Simulation summary

Within RPBE ΔSCF on r2SCAN+rVV10 geometries, a surface Ir atom (bonded to 9 Ir, and to C of the adsorbate; 0.2 Å above the adsorbate-free surface's top heavy atom) beside reacted Co(CO)3(NO) (split into C2CoNO3 (on Ir) and CO (on Ir)) on clean Ir(111) surface (surface coverage 0.98 nm⁻²) (remark: its lab check passed, but had no case like this; other products may be lower) is found to have a binding energy of the Ir 4f7/2 photoemission line (zero at the Fermi level, calibrated using one measured line) of 61.10 eV and an Ir 4f7/2 binding energy shift relative to the substrate peak of 0.29 eV.